DFT results

Task: estimate the DFT (LDA) result for AgZn$_2$AlS$_2$O$_2$ [Fmm2].
Answer: atomic volume 15.2 Å³/atom

Q: What does optB86b-vdW+U give for CsCd$_2$GaSe$_4$ [I$\bar{4}$2m]?
A: The atomic volume is 29.3 Å³/atom.

Task: estimate the DFT-r2SCAN result for Ba$_2$SrMn$_2$O$_8$ [R$\bar{3}$m] (+0.75% (0001) biaxial strain).
Answer: magnetic moment 0.31 μB per atom

Task: estimate the PET-OMat-S+D3(BJ) (machine-learned potential) result for CaMgVI$_6$ [P312].
Answer: atomic volume 34.5 Å³/atom

Q: What does DFT-r2SCAN give for CsKRb2Te2 [P-3m1]?
A: The single-crystal elastic constant C13 is 5.66 GPa, the single-crystal elastic constant C33 is 16.15 GPa, the single-crystal elastic constant C44 is 8.21 GPa, the Poisson's ratio from the Hill-averaged bulk and shear moduli is 0.309, the isotropic aggregate V$_P$ is 2.368 km/s and the polycrystalline transverse sound velocity is 1.244 km/s.

Task: estimate the r2SCANh result for Cd$_2$P$_2$O$_7$ [C2/m].
Answer: calculated min. direct gap 5.294 eV

Q: What does DFT-HSE06 give for PbLaZnNbO$_6$ [R3]?
A: The atomic volume is 13.1 Å³/atom.

Task: estimate the DFT-r2SCAN result for TlBiO$_4$ [Cmmm] (remark: doubtful: the cells may differ in a second way, such as a distortion that only some of them made, so their differences needn't come from the stated change).
Answer: formation energy -0.82 eV atom⁻¹

Task: estimate the DFT-HSE06 result for Rh2CuGe [P4/mmm].
Answer: atomic volume 13.1 Å³/atom

Q: What does DFT-HSE06 give for In$_3$AlN$_2$Sb$_2$ [Pmm2]?
A: The calculated band gap is 0.00 eV.

Task: estimate the WC result for Y$_2$ZrScP$_2$ [Immm] (-0.8% (001) biaxial strain).
Answer: calculated band gap 0.00 eV

Q: What does SevenNet-l3i5 (machine-learned potential) give for L12 TaCo$_3$ (remark: without LO-TO splitting)?
A: The highest-frequency Γ mode without LO–TO splitting is 265 cm^-1.

Task: estimate the DFT-r2SCAN result for BaSr$_3$Pd [Pm$\bar{3}$m].
Answer: atomic volume 46.6 Å³/atom

Q: What does DFT-HSE06 give for Mg$_3$Zn$_4$S$_7$ [R3m] (same cell size and shape as Mg$_3$Zn$_4$Se$_7$)?
A: The calculated min. direct gap is 2.766 eV.

Q: What does DFT-PBEsol give for Cu2CdTiSTe3 [Cm] (remark: without LO-TO splitting)?
A: The highest-frequency Γ mode without LO–TO splitting is 390 cm^-1.

Task: estimate the Stillinger-Weber (force field) result for Cd$_2$HgZnTe$_3$S [Pmm2].
Answer: Θ$_D$ (elastic) 199.8 K

Task: estimate the DFT-PBEsol result for BaMg2P2O8 [R-3].
Answer: lowest optical phonon frequency at Γ (imaginary shown as negative) 84.67 cm^-1, average electronic part of the relative permittivity 2.936, κ$_l$,avg (300 K) 3.691 W/(m K), κ$_{ph}$(300 K) perpendicular to the c axis 4.713 W/(m K), lattice thermal conductivity in the c direction at room temperature 1.649 W/(m K) and mean κ$_{lat}$ of the monoisotopic crystal at room temperature 3.725 W/(m K)

Task: estimate the TASK result for Li2PbGeS3Se [Cm] (+2% biaxial strain in the (010) plane, other dimensions held).
Answer: calculated band gap 3.01 eV

Task: estimate the DFT-PBEsol result for Ba$_2$MgV$_2$O$_8$ [R$\bar{3}$m].
Answer: lowest optical phonon frequency at Γ (imaginary shown as negative) -113.0 cm^-1, average electronic part of the relative permittivity 4.147, n$_{avg}$ (long-wavelength limit, mean over directions) 2.037 and n$_e$ − n$_o$ 0.048

Q: What does DFT (LDA) give for TiCu$_2$Al [Fm$\bar{3}$m]?
A: The electronic DOS in a window of about ±0.2 eV centered on the Fermi energy is 0.415 states/eV per atom and the average electron speed at the Fermi level is 5.017 10⁵ m/s.

Q: What does DFT (LDA) give for Na$_2$InGaSe$_4$ [I$\bar{4}$]?
A: The calculated min. direct gap is 1.531 eV.

Task: estimate the DFT-PBEsol result for K$_4$InI$_3$Br$_2$ [C2/m] (uniaxial [010] strain of +1%).
Answer: ΔE vs. the undeformed cell 0.396 meV atom⁻¹ and σ$_{uniaxial}$ (tensile > 0) 0.314 GPa

Q: What does DFT (LDA) give for Zn$_6$S$_3$Se$_2$Te [P3m1] (+1.5% biaxial strain parallel to (0001), zero out-of-plane strain)?
A: The calculated min. direct gap is 0.211 eV.

Task: estimate the r2SCAN+D4 result for Zn$_2$AsN$_3$ [Cmc2$_1$].
Answer: atomic volume 11.4 Å³/atom

Task: estimate the DFT-PBEsol result for MoRh$_2$Al [P4/mmm].
Answer: ρλ along the c-axis 14.99 10⁻¹⁶ Ω m², Poisson's ratio from the Hill-averaged bulk and shear moduli 0.262, isotropic aggregate V$_P$ 6.665 km/s, polycrystalline transverse sound velocity 3.787 km/s and Θ$_D$ (elastic) 523.9 K

Task: estimate the WC result for CaAl$_2$Te$_4$ [P4/nbm].
Answer: formation energy -0.77 eV atom⁻¹

Q: What does DFT-PBEsol give for CaHfO$_3$ [R3c]?
A: The calculated band gap is 4.72 eV.

Q: What does DFT-r2SCAN give for TaZrC$_2$ [Pmmn]?
A: The formation energy is -0.94 eV atom⁻¹.

Q: What does r2SCAN+D3(BJ) give for Sr$_2$HfS$_4$ [Pbam] (remark: doubtful: it includes the strain energy of another functional's geometry)?
A: The formation energy is -2.28 eV atom⁻¹.

Q: What does DFT (LDA) give for CsRbK$_2$ZnSb$_2$ [R3m]?
A: The single-crystal elastic constant C13 is 8.26 GPa, the single-crystal elastic constant C33 is 33.90 GPa, the single-crystal elastic constant C44 is 1.31 GPa, the Poisson's ratio from the Hill-averaged bulk and shear moduli is 0.373, the isotropic aggregate V$_P$ is 2.409 km/s and the polycrystalline transverse sound velocity is 1.083 km/s.

Q: What does B1WC give for Cs$_2$HOCl [P2$_1$/m] (same cell size and shape as Rb$_2$HOCl)?
A: The calculated min. direct gap is 5.621 eV.

Task: estimate the PET-OMAD-S (machine-learned potential) result for CaCu2Al [R-3m] (remark: without LO-TO splitting).
Answer: highest-frequency Γ mode without LO–TO splitting 339 cm^-1